Simulation summary

When the Nb-Sc pair (Nb$_{\mathrm{Hf}}$–Sc$_{\mathrm{Hf}}$) in m-HfO$_2$ (charge -1, spin 1/2, about C1 symmetry, nucleus: O with 1 Nb at 2.04 Å and 2 Hf at 2.04 to 2.14 Å, 2.04 Å from the atom with the most spin) is calculated with HSE, the smallest-magnitude principal value of the ¹⁷O hyperfine tensor is -5.05 MHz, the oxygen-17 hyperfine interaction tensor eigenvalue with the middle absolute value is 5.75 MHz, the largest-magnitude principal value of the ¹⁷O hyperfine tensor is 6.39 MHz and the core-polarization contribution to the ¹⁷O isotropic hyperfine coupling constant is 1.18 MHz.
When Mg on Al's site next to Mg on Al's site in alpha-Al2O3 (R-3c) (charge 0, spin 1, about Ci symmetry, nucleus: O with 4 Al at 1.87 to 2.04 Å, 2.51 Å from the atom with the most spin, mean of 2 alike) is calculated with HSE, the smallest-magnitude principal value of the ¹⁷O hyperfine tensor is 3.24 MHz, the oxygen-17 hyperfine interaction tensor eigenvalue with the middle absolute value is 3.28 MHz, the largest-magnitude principal value of the ¹⁷O hyperfine tensor is -31.2 MHz and the core-polarization contribution to the ¹⁷O isotropic hyperfine coupling constant is 9.53 MHz.
We ran HSE on the S-vacancy pair (S$_{\mathrm{O}}$–V$_{\mathrm{O}}$) in beta-Ga$_2$O$_3$ (C2/m) (charge +1, spin 1/2, on the O site with 3 Ga at a mean 1.91 Å and the O site with 3 Ga at a mean 1.91 Å, about C1 symmetry, nucleus: O with 3 Ga at 1.84 to 1.95 Å, 1.86 Å from the atom with the most spin) (remark: this charge is never the stable one) and found that its smallest-magnitude principal value of the ¹⁷O hyperfine tensor is -45.9 MHz, its oxygen-17 hyperfine interaction tensor eigenvalue with the middle absolute value is -46.5 MHz, its largest-magnitude principal value of the ¹⁷O hyperfine tensor is -78.9 MHz and its core-polarization contribution to the ¹⁷O isotropic hyperfine coupling constant is 8.08 MHz.
We ran HSE on the Al-Si pair (Al$_{\mathrm{Zr}}$–Si$_{\mathrm{Zr}}$) in monoclinic ZrO$_2$ (charge 0, spin 1/2, about C1 symmetry, nucleus: O with 4 Zr at 2.14 to 2.36 Å, 2.51 Å from the atom with the most spin) (remark: a lower, rearranged state exists) and found that its smallest-magnitude principal value of the ¹⁷O hyperfine tensor is -6.49 MHz, its oxygen-17 hyperfine interaction tensor eigenvalue with the middle absolute value is -6.62 MHz, its largest-magnitude principal value of the ¹⁷O hyperfine tensor is -25.5 MHz and its core-polarization contribution to the ¹⁷O isotropic hyperfine coupling constant is 5.04 MHz.
When the Al-F pair (Al$_{\mathrm{Zr}}$–F$_{\mathrm{O}}$) in ZrHfO$_4$ (Pc) (polar orthorhombic phase, Hf and Zr in alternate (001) planes, charge +1, spin 1/2, on the O site with 2 Hf and 1 Zr at a mean 2.11 Å, about C1 symmetry, nucleus: O with 1 Al at 1.97 Å, 1 Zr at 2.08 Å, 1 Hf at 2.23 Å and 1 O at 2.27 Å, 2.27 Å from the atom with the most spin) is calculated with HSE (remark: a lower, rearranged state exists), the smallest-magnitude principal value of the ¹⁷O hyperfine tensor is -11.3 MHz, the oxygen-17 hyperfine interaction tensor eigenvalue with the middle absolute value is -12.1 MHz, the largest-magnitude principal value of the ¹⁷O hyperfine tensor is -137 MHz and the core-polarization contribution to the ¹⁷O isotropic hyperfine coupling constant is 35.6 MHz.
When a Ni atom occupying a Ge lattice site (Ni$_{\mathrm{Ge}}$) in rutile GeO$_2$ (charge -2, spin 1, about D2h symmetry, nucleus: O with 2 Ge at 1.81 Å and 1 Ni at 1.99 Å, 1.99 Å from the atom with the most spin, mean of 4 alike) is calculated with HSE, the smallest-magnitude principal value of the ¹⁷O hyperfine tensor is -22.5 MHz, the oxygen-17 hyperfine interaction tensor eigenvalue with the middle absolute value is -22.7 MHz, the largest-magnitude principal value of the ¹⁷O hyperfine tensor is -36.0 MHz and the core-polarization contribution to the ¹⁷O isotropic hyperfine coupling constant is 2.49 MHz.